First-principles data

- ZrNb$_{14}$W (space group Cmmm, no. 65): r²SCAN mean Bader basin volume (Zr) 15.3 Å³, mean Bader basin volume (Nb) 18.0 Å³, mean Bader basin volume (W) 22.4 Å³
- BaAu2Zn (space group R-3m): r²SCAN mean Bader basin volume (Ba) 28.0 Å³, mean Bader basin volume (Au) 28.3 Å³, mean Bader basin volume (Zn) 17.0 Å³
- Cs$_{3}$TlV$_{2}$Cl$_{9}$ (space group C2/m, no. 12): r²SCAN+U+rVV10 mean Bader basin volume (Cs) 37.6 Å³, mean Bader basin volume (Tl) 27.5 Å³, mean Bader basin volume (V) 10.4 Å³, mean Bader basin volume (Cl) 30.1 Å³
- K$_{3}$BeZr$_{6}$Cl$_{15}$ (space group C2/c, no. 15): r²SCAN+rVV10 mean Bader basin volume (K) 22.5 Å³, mean Bader basin volume (Be) 13.3 Å³, mean Bader basin volume (Zr) 14.5 Å³, mean Bader basin volume (Cl) 30.5 Å³
- C$_{14}$H$_{10}$CoN$_{8}$O$_{2}$ (space group C2/m, no. 12): r²SCAN+rVV10 mean Bader basin volume (Co) 8.8 Å³, mean Bader basin volume (C) 10.6 Å³, mean Bader basin volume (O) 15.3 Å³, mean Bader basin volume (N) 16.2 Å³, mean Bader basin volume (H) 5.9 Å³
- TiCo$_{4}$Rh (space group F$\bar{4}$3m, no. 216): r²SCAN mean Bader basin volume (Ti) 9.6 Å³, mean Bader basin volume (Co) 11.5 Å³, mean Bader basin volume (Rh) 17.2 Å³
- TaRu3 (space group P63/mmc): r²SCAN mean Bader basin volume (Ta) 12.3 Å³, mean Bader basin volume (Ru) 15.3 Å³
- C$_{3}$H$_{4}$BN$_{2}$Cl$_{3}$ (space group P$\bar{1}$, no. 2): r²SCAN+rVV10 mean Bader basin volume (C) 10.1 Å³, mean Bader basin volume (H) 4.8 Å³, mean Bader basin volume (B) 2.2 Å³, mean Bader basin volume (N) 13.0 Å³, mean Bader basin volume (Cl) 30.5 Å³
- Ba$_{5}$Sb$_{2}$OS (space group P4/mmm, no. 123): r²SCAN+rVV10 mean Bader basin volume (Ba) 29.4 Å³, mean Bader basin volume (Sb) 57.1 Å³, mean Bader basin volume (O) 16.3 Å³, mean Bader basin volume (S) 47.4 Å³
- YMnAlO$_{5}$ (space group Pbam, no. 55): r²SCAN+U mean Bader basin volume (Y) 11.9 Å³, mean Bader basin volume (Mn) 6.5 Å³, mean Bader basin volume (Al) 3.5 Å³, mean Bader basin volume (O) 12.5 Å³
- LiSr$_{3}$BiO$_{6}$ (space group C2/c, no. 15): r²SCAN mean Bader basin volume (Li) 3.7 Å³, mean Bader basin volume (Sr) 16.9 Å³, mean Bader basin volume (Bi) 11.9 Å³, mean Bader basin volume (O) 16.2 Å³
- RbGaHfBr6 (space group P-31c): r²SCAN+rVV10 mean Bader basin volume (Rb) 29.3 Å³, mean Bader basin volume (Ga) 23.8 Å³, mean Bader basin volume (Hf) 12.6 Å³, mean Bader basin volume (Br) 41.6 Å³
- Y$_{5}$AuSe$_{4}$ (space group I4/m, no. 87): r²SCAN mean Bader basin volume (Y) 16.0 Å³, mean Bader basin volume (Au) 37.6 Å³, mean Bader basin volume (Se) 32.0 Å³
- Ca2Pt7GaAs3 (space group I-4m2): r²SCAN mean Bader basin volume (Ca) 12.9 Å³, mean Bader basin volume (Pt) 20.6 Å³, mean Bader basin volume (Ga) 11.0 Å³, mean Bader basin volume (As) 17.5 Å³
- WMoTe2Se2 (space group P3m1): r²SCAN+rVV10 mean Bader basin volume (W) 15.5 Å³, mean Bader basin volume (Mo) 15.0 Å³, mean Bader basin volume (Te) 28.8 Å³, mean Bader basin volume (Se) 25.2 Å³
- Ba$_{3}$Rh$_{2}$In (space group P2$_{1}$/c, no. 14): r²SCAN mean Bader basin volume (Ba) 32.0 Å³, mean Bader basin volume (Rh) 34.6 Å³, mean Bader basin volume (In) 33.9 Å³